Simulation summary

Compound & Space group & Method & Result \\
\hline
Mn$_2$NiN$_2$ & #139 & DFT (r2SCAN) & mean Bader charge (Ni) 0.16 e; mean Bader charge (Mn) 1.41 e; mean Bader charge (N) -1.49 e \\
LiTi2I6 & P-1 & r2SCAN+U+rVV10 & mean Bader charge (Li) 0.90 e; mean Bader charge (Ti) 1.50 e; mean Bader charge (I) -0.65 e \\
Ag2ZnGa5 & C2/m & DFT (r2SCAN) & mean Bader charge (Ag) -0.24 e; mean Bader charge (Zn) 0.16 e; mean Bader charge (Ga) 0.07 e \\
C$_{14}$H$_{14}$BrFO & #1 & r2SCAN+rVV10 & mean Bader charge (C) 0.09 e; mean Bader charge (H) 0.05 e; mean Bader charge (O) -1.21 e; mean Bader charge (Br) -0.10 e; mean Bader charge (F) -0.69 e \\
GaLa$_2$CaN & #123 & r2SCAN+rVV10 & mean Bader charge (Ca) 1.30 e; mean Bader charge (La) 1.35 e; mean Bader charge (Ga) -2.11 e; mean Bader charge (N) -1.89 e \\
Sc3HfCo8 & R3m & DFT (r2SCAN) & mean Bader charge (Sc) 1.47 e; mean Bader charge (Hf) 1.39 e; mean Bader charge (Co) -0.73 e \\
GaAuMg$_4$ & #123 & DFT (r2SCAN) & mean Bader charge (Mg) 1.46 e; mean Bader charge (Au) -3.01 e; mean Bader charge (Ga) -2.84 e \\
Cu$_2$TiSc$_3$ & #99 & DFT (r2SCAN) & mean Bader charge (Sc) 1.05 e; mean Bader charge (Ti) 0.38 e; mean Bader charge (Cu) -1.77 e \\
MoNi3Pt12 & P4/mmm & DFT (r2SCAN) & mean Bader charge (Mo) 1.30 e; mean Bader charge (Ni) 0.54 e; mean Bader charge (Pt) -0.24 e \\
GaIn$_2$Ru$_2$ & #127 & DFT (r2SCAN) & mean Bader charge (Ru) -0.65 e; mean Bader charge (In) 0.51 e; mean Bader charge (Ga) 0.27 e \\
ZnMg$_{16}$Sr$_2$ & #160 & DFT (r2SCAN) & mean Bader charge (Sr) 1.28 e; mean Bader charge (Zn) -1.60 e \\
GaZn$_2$Cu$_2$ & #12 & DFT (r2SCAN) & mean Bader charge (Cu) -0.14 e; mean Bader charge (Zn) 0.12 e; mean Bader charge (Ga) 0.04 e \\
PaNa$_5$S$_5$ & #12 & DFT (r2SCAN) & mean Bader charge (Na) 0.86 e; mean Bader charge (Pa) 2.38 e; mean Bader charge (S) -1.33 e \\
Cs2KAlCl6 & Fm-3m & r2SCAN+rVV10 & mean Bader charge (Cs) 0.88 e; mean Bader charge (K) 0.84 e; mean Bader charge (Al) 2.48 e; mean Bader charge (Cl) -0.85 e \\
FeTiP & #62 & DFT (r2SCAN) & mean Bader charge (Ti) 1.39 e; mean Bader charge (Fe) 0.10 e; mean Bader charge (P) -1.49 e \\
Mg3Zn2Ga9 & Immm & DFT (r2SCAN) & mean Bader charge (Mg) 1.55 e; mean Bader charge (Zn) -0.15 e; mean Bader charge (Ga) -0.48 e \\
GaInBa$_2$ & #38 & DFT (r2SCAN) & mean Bader charge (Ba) 1.09 e; mean Bader charge (In) -1.10 e; mean Bader charge (Ga) -1.08 e \\
ordered Cs0.5Na0.5GaCl4 & No. 148 & r2SCAN+rVV10 & mean Bader charge (Cs) 0.89 e; mean Bader charge (Na) 0.89 e; mean Bader charge (Ga) 1.65 e; mean Bader charge (Cl) -0.64 e \\
La3Au8Ga3 & C2/m & DFT (r2SCAN) & mean Bader charge (La) 1.69 e; mean Bader charge (Au) -0.79 e; mean Bader charge (Ga) 0.42 e \\
Li4SeO5 & C2/c & DFT (r2SCAN) & mean Bader charge (Li) 0.90 e; mean Bader charge (Se) 2.91 e; mean Bader charge (O) -1.30 e \\
PdRh$_6$Mn & #123 & DFT (r2SCAN) & mean Bader charge (Mn) 0.92 e; mean Bader charge (Rh) -0.14 e; mean Bader charge (Pd) -0.06 e \\
Zr2V3Si4 & P21/c & DFT (r2SCAN) & mean Bader charge (Zr) 1.42 e; mean Bader charge (V) 0.82 e; mean Bader charge (Si) -1.32 e \\
RuTi$_2$Hf & #71 & DFT (r2SCAN) & mean Bader charge (Hf) 0.78 e; mean Bader charge (Ti) 0.74 e; mean Bader charge (Ru) -2.26 e \\
CaPt2GaGe & P4/nmm & DFT (r2SCAN) & mean Bader charge (Ca) 1.46 e; mean Bader charge (Pt) -1.15 e; mean Bader charge (Ga) 0.52 e; mean Bader charge (Ge) 0.32 e \\
PaBa$_2$As$_3$ & #12 & r2SCAN+rVV10 & mean Bader charge (Ba) 1.32 e; mean Bader charge (Pa) 1.92 e; mean Bader charge (As) -1.52 e \\
In$_3$PtBa & #129 & DFT (r2SCAN) & mean Bader charge (Ba) 1.28 e; mean Bader charge (Pt) -1.37 e; mean Bader charge (In) 0.03 e \\
Zn$_3$Au$_4$Cu$_2$ & #12 & DFT (r2SCAN) & mean Bader charge (Cu) 0.24 e; mean Bader charge (Au) -0.53 e; mean Bader charge (Zn) 0.54 e \\
Au$_2$Ag$_3$Cu & #2 & DFT (r2SCAN) & mean Bader charge (Cu) 0.27 e; mean Bader charge (Ag) 0.10 e; mean Bader charge (Au) -0.29 e \\
SnTe$_2$S$_6$ & #12 & r2SCAN+rVV10 & mean Bader charge (Sn) 1.67 e; mean Bader charge (Te) 1.25 e; mean Bader charge (S) -0.70 e \\
La2Rh2Sb & P4/mbm & DFT (r2SCAN) & mean Bader charge (La) 1.39 e; mean Bader charge (Rh) -1.03 e; mean Bader charge (Sb) -0.72 e \\
BeZnS$_2$ & #160 & DFT (r2SCAN) & mean Bader charge (Zn) 0.95 e; mean Bader charge (Be) 1.68 e; mean Bader charge (S) -1.31 e \\
RaCrS3 & P63/mmc & DFT (r2SCAN) & mean Bader charge (Ra) 1.59 e; mean Bader charge (Cr) 1.41 e; mean Bader charge (S) -1.00 e \\